Simulation summary

the gas-phase reaction [B(NHMe)3]2 → 2 B(NHMe)3 was studied in PBE0-D3(BJ) (remark: not checked against measurements; the dimer is a loose pair), where its ΔH_diss(298 K) equals 16.6 kJ mol⁻¹ and its entropy of reaction at 298 K and 1 bar equals 168 J/(mol K).